First-principles data

According to DFT (r2SCAN), Y2ScAlN4 [C2/m] has a length of lattice vector a of 10.75 angstrom, a cell parameter along the b axis of 3.251 angstrom and a cell length c of 5.694 angstrom.